Calculated properties

formula & space group & theory & abs. cross section per particle volume (small sphere in water, 400–700 nm) [μm²/μm³] & abs. cross section per particle volume (small sphere in water, 700–1350 nm) [μm²/μm³] \\
\hline
YNi2Sn & Fm-3m & r²SCAN & 20 & 6.0 \\
Ga3Ag2 & P-3m1, trigonal & r²SCAN & 11 & 2.2 \\
Al3Cu3Ti2 & Pmmm, orthorhombic & r²SCAN & 17 & 7.0 \\
VGe & P213 & r²SCAN & 13 & 4.9 \\
Sc4Sb2AsS & P2/m, monoclinic & r²SCAN & 13 & 7.1 \\
NiCoZr2 & P-1, triclinic & r²SCAN & 13 & 4.2 \\
IrMgB & P6_222, hexagonal & r²SCAN & 11 & 5.0 \\
CrNiB & C2/m & r²SCAN & 12 & 3.3 \\